Calculated properties

- (101)-oriented alpha-cristobalite SiO2 with 4.9 Q3 Si-OH surface sites per nm², band of the bend of OH bonded to Si (the 2nd highest in wavenumber of 4 such; one mode per cell) at the reacting site after the step O-Ru(C5H5)* + HCOOH → O-Ru(O2CH)* + CpH (earlier: RuCp2 binds at O-H and loses Cp as CpH), 1.6 nm² cell: GGA-PBEsol (remark: not checked against measurements; the product may have lower forms) infrared band strength per cell for out-of-plane polarisation 28 km/mol